Computed values

HfZrSn [P31m, No. 157], niobium substituting for hafnium (Nb_Hf), sublattice concentration 1/9 by DFT-PBEsol → substitution energy 0.4 eV
Sr2PdIn2Sn4 [I4/mmm, No. 139], barium substituting for strontium (Ba_Sr), sublattice concentration 1/8 by DFT-r2SCAN → density of states within about 0.4 eV of the Fermi level 0.467 states/eV per atom
Au8SiGeO8 [P-4, No. 81] by DFT-r2SCAN → bulk modulus 87 GPa
AuCu2Zn, (110)-cut slab, ~9 Å thick ({101} of the parent tetragonal lattice), outermost Au replaced by Hg by DFT (LDA) (remark: doubtful) → work function 5.0 eV
TiPt2Zn2(100) surface [C2/m, No. 12], 9.2 Å thick film by r2SCAN+SOC → work function 4.3 eV
BaAuCu [P-6m2, No. 187], lithium substituting for gold (Li_Au), sublattice concentration 1/8 by DFT-PBEsol → substitution energy 1.3 eV
Zr6TiVN2 [Cm, No. 8] by PET-OMat-S (machine-learned potential) → volume 18 Å³ per atom
Ru2Al3 [I4/mmm, No. 139] by DFT-r2SCAN → lattice constant a 3.076 Å, lattice constant c 14.28 Å, density 6.958 g/cm³, mean distance to the nearest neighbour 2.541 Å, shortest distance between two atoms 2.515 Å